[r²SCAN-D4//ωB97X-D3(BJ)] the gas-phase protolysis GeCl(OH)3 + H2O → Ge(OH)4 + HCl (remark: the same calculation in ωB97M-V missed its lab check on activation energies): singlet TS enthalpy relative to isolated reactants (T = 298 K) = 30.0 kJ/mol
[r²SCAN+rVV10 on rev-vdW-DF2 geometries] bare tetragonal SrTiO3(001), SrO-ended, ordered monolayer of the carboxylic acid C19H38O2 (R-COOH → RCOO* + H*, R = octadecyl, H* on a surface anion), Γ = 3.3 molecules nm⁻², 1/cell (remark: this kind of calculation missed its lab check; such changes were mostly too negative): coating-induced vacuum level shift without band bending = 1.64 eV
[harmonic transition-state theory on rev-vdW-DF2] reaction Al(C2H5)(Cp)* → Al(Cp)* + C2H5* on Al-terminated Ni2Al3(10-11) (remark: this method missed its lab check on barriers; an adsorbate's ring lies on the surface, and has nearly left its metal; the barrier may be far too high, as the path may not begin at the reactant's lowest pose): log10 of the forward rate coefficient in s⁻¹ at 200 °C = 5.7, log10 of the forward rate coefficient in s⁻¹ at 300 °C = 6.9, log10 of the forward rate coefficient in s⁻¹ at 400 °C = 7.8
[r²SCAN ΔSCF on HSE06 geometries] Si2N2O-covered Si(001), N atom (bonded to 3 Si at 1.69 to 1.78 Å; 4.3 Å from the defect's centre; 1.7 Å into the amorphous Si2N2O from the interface) at an N vacancy (charge +1; 0.7 Å into the amorphous Si2N2O from the interface) in a stack (remark: atoms' shifts narrowly missed their lab check; one small model of the interface; atoms move off their sites; not converged with the cell's size): N 1s binding energy shift with respect to the same atom without the defect = 0.00 eV
[PBEsol on r²SCAN+rVV10 geometries] slab of hexagonal wurtzite Al0.67Sc0.33N(0001) in contact on both sides with the (0001) surface of short-circuited ruthenium electrodes, 8 cation planes thick, ordered alloy with zigzag chains of the rarer cation, hcp Ru strained to fit the film, abrupt single-domain model, with 1/3 N added for each outermost cation at its top interface, polarized toward the top interface (remark: not checked against measurements): change in electron barrier height at the top interface relative to the stoichiometric interface = 0.14 eV
[ωB97M-V//r²SCAN+rVV10] 5-coordinated surface site of ScF3 (100), reaction Sc(CH3CN)* + 3 F* → Sc vacancy + ScF3(CH3CN)(g) at a top Sc atom (originally bonded to 5 F), 1.62 nm² supercell (remark: not checked against measurements; includes a rearrangement of the surface; the vacancy's form may be peculiar to r2SCAN+rVV10): desorption energy (E_des) of the etch product = 5.75 eV
[DFT-r2SCAN] cubic La2O3, Cl replacing O (Cl_O): Bader charge on Cl for defect charge state q = +1 = -0.76 e
[PBEsol ΔSCF on r²SCAN+rVV10 geometries] bare (001) surface of C54-TiSi2, Ti atom (bonded to 4 I, and to 2 Si and 2 Ti of the surface) of intact adsorbed TiI4, adsorbed at a surface density of 0.64 × 10¹⁴ per cm² (remark: its lab check passed, but had no case like this; the thin slab distorts; the surface is metastable, as it has a lower form; partly dissociated, with a bond stretched by over 18%; its calibration, in a metal, may not carry over; less sure for a transition metal in a compound): E_B(Ti 2p3/2) (E_F = 0, calibrated to one experimental line) = 454.27 eV
[rev-vdW-DF2] adsorbed layer of CH3CH(CH2)CH3 on Al-terminated NiAl(100), supercell area of 1.0 nm²: work function at a coverage of 4.0 per nm² = 3.91 eV, adsorbate Bader charge, averaged over the adlayer, at 4.0 adsorbates/nm² = -0.76 e, work function at a coverage of 5.0 per nm² = 3.92 eV, adsorbate Bader charge, averaged over the adlayer, at 5.0 adsorbates/nm² = -0.74 e
[rev-vdW-DF2] single chromium adatom supported on monolayer PtSe2 in the 1T phase (remark: the same calculation in r2SCAN+rVV10 missed its lab check on barriers; a closer site of lower spin may have been missed): E_a for hopping along the fast-diffusion direction = 0.274 eV
[r²SCAN on r²SCAN+rVV10 geometries] bare Pt(111), surface Pt atom (bonded to 9 Pt, and to S of the adsorbate; 0.1 Å above the adsorbate-free surface's top heavy atom) beside intact adsorbed EtSH, coverage 0.94 per nm²: initial-state Bader charge of Pt (no core hole) = 0.00 e, q_Bader(Pt) with the core hole (hole charge included) = 0.04 e
[r²SCAN-D4/SMD//B3LYP-D4] aqueous-phase HF2⁻ attack cleaving the Mo–N linkage of the MoO2(OH)-NHMoO2OH cluster representing an oxidized molybdenum nitride surface, extra explicit waters: 3, etchant: 1 M, path: new group binds to the metal first (remark: this method missed its lab check; includes the metal's uptake of water; the metal may hold too few waters; forms with a further bridge, which can be much lower, were left out): ΔG_RC relative to isolated reactants (T = 25 °C) = -39.7 kJ/mol, free energy of the Mo–F bond-forming transition state TS1 relative to the isolated reactants at 25 °C = -16.0 kJ/mol, free energy at 25 °C of the intermediate with the bond unbroken and a new non-aqua ligand on the metal centre, relative to the isolated reactants = -45.9 kJ/mol, ΔG of TS2 vs. separated reactants (Mo–N cleavage, 25 °C) = -43.5 kJ/mol, Gibbs free energy change from the separated reactants to the product complex at 25 °C = -122.8 kJ/mol
[DFT (LDA)] antipolar orthorhombic (Pbca) HfO2 doped with 6.25 cat.% Lu, charge-compensated by oxygen vacancies on 1.56% of the O sites, in-plane lattice fixed to the polar phase's (111) plane at -2% biaxial strain, most stable orientation of this phase, one Hf30Lu2O63 special quasirandom structure (remark: not checked against measurements): energy relative to the polar o-phase (Pca2_1) film = -15.8 meV per formula unit
[r²SCAN ΔSCF on r²SCAN+rVV10 geometries] bare InP(110) surface, surface In atom (bonded to 3 P, and to N of the adsorbate; 0.1 Å below the adsorbate-free surface's top heavy atom) beside the adsorbed product of the step NH3 → NH2* + H* (NH3 dissociates at a bond to H), adsorbed at a surface density of 0.68 × 10¹⁴ per cm² (remark: its lab check passed, but had no case like this; its calibration, in a metal, may not carry over; the product may have lower forms): E_B(In 3d5/2) (adsorbate-free surface E_vac = 0, calibrated to one experimental line) = 448.86 eV
[HISS] interstitial H in amorphous In-Ga-Zn oxide (In:Ga:Zn = 10:1:1), 177-atom sample no. 2, Fermi level at the conduction band minimum, against ½H2 (remark: a learned potential made the glass; the activation energy is too high, to judge by measurements): formation plus migration energy for long-range diffusion, from the lowest-energy site, charge state +1 = 0.14 eV
[DFT-r2SCAN] amorphous gallium-zinc oxide (5:1 Ga:Zn), O atom (bonded to 3 Ga; 2.50 Å from the defect) at an O vacancy (charge +2; the missing O was bonded to 3 Ga; nearest metals Ga at 1.9 Å, Ga at 2.2 Å, Ga at 2.3 Å, Ga at 3.0 Å and Ga at 3.5 Å) (remark: not checked against measurements; a learned potential made the glass; without the cell's charged background, about 0.2 eV higher per unit of positive charge; with the core hole its sign may differ): O 1s binding energy shift without final-state effects, relative to the O average in the defect-free film = -0.27 eV, ΔE_B(O 1s, initial state) with respect to the same site in the defect-free cell = 0.28 eV
[r²SCAN on HSE06 geometries] theta-Al2O3, F–vacancy complex (F_O–v_O), charge 0, spin 1/2, on the O site with 3 Al at a mean 1.83 Å and the O site with 3 Al at a mean 1.79 Å, about C1 symmetry, nucleus: Al with 3 O at 1.78 to 1.84 Å and 1 Al at 2.46 Å, 2.46 Å from the atom with the most spin: ²⁷Al C_Q = 12.7 MHz, Voronoi spin population of the atom = 0.147 electrons
[PBEsol ΔSCF on r²SCAN+rVV10 geometries] hydroxyl-terminated bixbyite In2O3(111) with 3.4 bridging OH groups per square nanometer, N atom (in C8H25HfN4; bonded to 2 C and Hf; one of 2 alike) of reacted Hf(NMe2)4 (turned into C8H25HfN4 (with H from the slab, on In and O)), adsorbed at a surface density of 0.56 × 10¹⁴ per cm² (remark: not checked against measurements; other products may be lower): N 1s XPS peak shift in binding energy, with N bonded to 2 C and one Hf in vapor-phase Hf(NMe2)4 set to zero = -1.21 eV
[DD-PBE0 on HSE06 geometries] 4H-SiC in P63mc, B on C's site next to Be on Si's site, 4H polytype, charge -2, spin 1/2, on the hexagonal site of Si and the quasi-cubic site of C, about Cs symmetry, nucleus: C with 3 Si at 1.84 Å and 1 Be at 1.85 Å, 3.13 Å from the atom with the most spin: isotropic HFCC for ¹³C = 11.2 MHz, dipolar ¹³C hyperfine coupling constant T (A∥ = a_iso + 2T) = 2.92 MHz, Voronoi spin population of the atom = 0.027 electrons
[DFT-HSE06] monoclinic ZrO2 in P21/c, Cl–Y complex (Cl_O–Y_Zr), charge -1, spin 1/2, on the O site with 3 Zr at a mean 2.09 Å, about C1 symmetry, nucleus: Zr with 7 O at 2.06 to 2.29 Å, 5.56 Å from the atom with the most spin (remark: not checked against measurements): ⁹¹Zr quadrupole coupling constant C_Q = -25.8 MHz, η_Q = 0.38
[harmonic transition-state theory on r²SCAN+rVV10//rev-vdW-DF2] reaction Hf(NH3)Cp2* → Hf(NH3)(Cp)* + (Cp)* on Hf/N-terminated HfN(100) (remark: the same calculation in rev-vdW-DF2 missed its lab check on barriers; the barrier may be far too high, as the path may not begin at the reactant's lowest pose): log10 of the forward rate coefficient in s⁻¹ at 200 °C = 5.7, log10 of the forward rate coefficient in s⁻¹ at 300 °C = 7.3, log10 of the forward rate coefficient in s⁻¹ at 400 °C = 8.4, log10 of the backward rate constant in site⁻¹ s⁻¹ at 300 °C and unit coverages = 8.6
[DFT-r2SCAN] interstitial H near the interface of GeO2 on Ge(001), 0.3 Å into the amorphous GeO2 from interface 1, bonded to 1 O at charge +1, bonded to 1 Ge at charge -1 (remark: one site in one model; one charge is only metastable; includes a wider rearrangement of the stack; the H stays a proton, with its electrons on the stack's own atoms; not converged with the cell's size; the same calculation in HSE06 missed its lab check): E_t − E_v (+1/0), Ge = 0.75 eV, E_t − E_v (0/-1), Ge = -0.23 eV
[transition-state theory on rev-vdW-DF2//r²SCAN+rVV10] adsorbate-free AlN(11-20), reaction C3H8(g) → CH(CH3)2* + H* (dissociative adsorption; CH(CH3)2 goes to the Al atom and H to the N atom) at two bonded surface atoms (bare Al and bare N), cell area 1.07 nm² (remark: r2SCAN+rVV10 missed its lab check on barriers): base-10 logarithm of the forward reaction rate (s⁻¹ per vacant site) for the gaseous reactant at 1 Torr and 1100 °C = -1.5, base-10 logarithm of the forward reaction rate (s⁻¹ per vacant site) for the gaseous reactant at 1 Torr and 1350 °C = -0.9, base-10 logarithm of the forward reaction rate (s⁻¹ per vacant site) for the gaseous reactant at 1 Torr and 1600 °C = -0.4, log10 k for the surface reaction of the adsorbed reactant (k in s⁻¹, 1100 °C) = 7.2, log10 k for the surface reaction of the adsorbed reactant (k in s⁻¹, 1350 °C) = 8.0
[r²SCAN with HSE06 band edges] CaF2 in Fm-3m, Nb on Ca's site (remark: less sure for a partly filled d or f shell; an unsure finite-size correction; the host's gap may be too narrow): E(3+/2+) - E_VBM = 3.51 eV, E_CBM - E(3+/2+) = 5.94 eV